First-principles data

[LAK on r2SCAN geometries] amorphous InGaZnO4 quenched at 3 K/ps, O atom (bonded to 2 In, 1 Ga and 1 Zn; 3.12 Å from the defect) at an O vacancy holding one H (charge -1; as H on metal; the missing O was bonded to 1 In, 1 Ga and 1 Zn; nearest metals In at 1.7 Å, Ga at 1.8 Å, Zn at 2.1 Å, Zn at 2.8 Å and Ga at 3.1 Å) (remark: such values missed their lab check; a learned potential made the glass; metals trap two of the electrons, and in HSE06 such forms are almost never as stable as charge +1): quadrupole coupling C_Q of ¹⁷O = -2.12 MHz